gallium on the arsenic site near the interface of Al2O3 on cation-terminated In0.5Ga0.5As(001), at 2.6 Å into In0.5Ga0.5As off interface 1, the cation-terminated In0.5Ga0.5As (001) upper face bordering Al2O3, with bonds to 2 Ga and 2 In | HSE06 (remark: one site in one model; one charge is only metastable; includes a wider rearrangement of the stack; not converged with the cell's size; its depth differs with its charge; this method missed its lab check; includes rebonding) | ε_vert(+2→+1) − E_VBM(In0.5Ga0.5As): 1.08 eV | relaxation energy after the vertical transition from charge +2 to +1: 0.49 eV | ε_vert(+1→+2) − E_VBM(In0.5Ga0.5As): 0.15 eV | relaxation energy after the vertical transition from charge +1 to +2: 0.44 eV | mass-weighted displacement ΔQ between charge states +2 and +1: 6.3 amu^½ Å